According to PBEsol, Co3RuSi4 (No. 146) (applied [0001]–[1-100] shear of +1.5%) has a DOS within ~0.2 eV of EF of 0.603 states/eV per atom, a spin polarization near EF of -36.35 %, a max. atomic spin moment ms of 0.248 μB, an energy difference ΔE with respect to the unstrained lattice of 0.866 meV atom⁻¹ and a shear stress σs of 1.653 GPa.